First-principles data

Formula	Symmetry	Method	Remark	Result
monoclinic AmYb₂SbO₆	P2₁/c, No. 14	r²SCAN	Two compounds that might be among its lowest competing phases, Yb3AmO6 (structure by analogy, space group P1, with 40 atoms in its primitive cell) and Yb5Am11O24 (structure by analogy, space group P1, with 40 atoms in its primitive cell), went uncalculated, so the energy above the hull may be too low	energy above hull 197 meV/atom
tetragonal Fe₂TbGe₂	I4/mmm, No. 139	r²SCAN	-	states at the Fermi level per eV per atom of its element (Tb 5d) 0.35; states at the Fermi level per eV per atom of its element (Fe 3d) 0.42; states at the Fermi level per eV per atom of its element (Ge 4s) 0.015; states at the Fermi level per eV per atom of its element (Ge 4p) 0.15
Ba5ScS6	C2/m	r2SCAN+rVV10	-	mean Bader basin volume (Ba) 27.5 Å³; mean Bader basin volume (Sc) 11.8 Å³; mean Bader basin volume (S) 33.6 Å³
hexagonal tantalum diboride	-	r²SCAN	-	unscreened plasma energy of free electrons 9.33 eV; least unscreened plasma energy over polarisations 9.19 eV; plasmonic quality −ε1/ε2 at 633 nm 0.86; sunlight absorbed by an opaque piece 22 %; daylight through a 10 nm film 22 %; mean interband ε2 from 800 to 2500 nm 23
trigonal PtCs₂As₂S₆	P3̄, No. 147	r2SCAN+rVV10 shifted to the HSE06 gap	-	calculated onset above band gap 0.65 eV; onset of direct absorption at 10 per μm 2.38 eV; direct absorption at 589 nm 0.00 per μm; efficiency of an ideal solar cell 0.5 μm thick by direct absorption 12.1 %
monoclinic Ru₄Ti₃Ba₂O₁₈	P2₁/c, No. 14	HSE	-	calculated least direct gap 1.81 eV
hexagonal Sn₂Pd₆Te	P6̄2m, No. 189	r²SCAN	-	unscreened plasma energy of free electrons 4.83 eV; least unscreened plasma energy over polarisations 4.53 eV; lowest plasmon 13.04 eV; plasmonic quality −ε1/ε2 at 633 nm 0.38; sunlight absorbed by an opaque piece 39 %; daylight through a 10 nm film 31 %
La3Ni2Ga4	C2/m	r²SCAN	-	volume 22 Å³ per atom
hexagonal FGT (Fe₃GeTe₂)	P6₃/mmc, No. 194	r2SCAN+rVV10	-	net spin moment (with spin-orbit coupling) 7.03 μB per formula unit
orthorhombic PaScS₃	Cmcm, No. 63	r²SCAN	-	volume 21 Å³ per atom
monoclinic Zn₄Au₂Hf₃	C2/m, No. 12	r²SCAN	-	electrons per atom (filled shells, Hf 5d) 3.5; band centre from the Fermi level (filled shells, Hf 5d) -2.36 eV; electrons per atom (filled shells, Au 5d) 9.5; band centre from the Fermi level (filled shells, Au 5d) -5.43 eV; electrons per atom (filled shells, Zn 3d) 9.9; band centre from the Fermi level (filled shells, Zn 3d) -7.53 eV
tetragonal Al₂MnH₅	I4mm, No. 107	r²SCAN	-	electron mass (in the ab plane) 0.94 m_e; electron mass (along c) 0.99 m_e
hexagonal Ga₆Cu₄Ca	P6̄m2, No. 187	r²SCAN	-	interband ε2 (0.5 eV) 148; interband ε2 (0.75 eV) 75; interband ε2 (1 eV) 64; interband ε2 (1.25 eV) 49; interband ε2 (1.5 eV) 38; interband ε2 (2 eV) 24
Sr2InGaSe5	Cmc21	r2SCAN+rVV10	-	nearest neighbours (Ga–Se) 2.36 Å; nearest neighbours (In–Se) 2.61 Å; nearest neighbours (Sr–Se) 3.09 Å
orthorhombic silver sulfide bromide (Ag₃SBr)	Cmcm, No. 63	r²SCAN	-	electron density of states mass 0.20 m_e; effective density of conduction states at 300 K 2.2e+18 per cm³; distance to the next conduction band 1.26 eV; hole mass 0.86 m_e; hole density of states mass 1.3 m_e; effective density of valence states at 300 K 3.8e+19 per cm³
BaSrBiSbO6	F-43m	r2SCAN + spin-orbit coupling	-	valence spin splitting 0.00 meV; conduction spin splitting 0.00 meV